DFT results

[TPSS] Co3Si (Pm-3m), (111) biaxial strain, ε = -0.75%: magnetic moment = 0.8 μB per atom